Os (P63/mmc), free-standing 1.08 nm thick (0001) film, 5 atomic layers, with 7.7 Cl atoms/nm² adsorbed in an ordered layer on the top face; r2SCAN; adsorption height of Cl relative to the highest film atom: 2.05 Å; closest contact distance from adsorbed chlorine to any osmium atom: 2.40 Å